Computed values

compound & system & theory & surface energy [J m⁻²] \\
\hline
α-PbO2-type germanium oxide & (100) surface, 6.5 Å film & rigid-ion Morse (force field) & 2.79 \\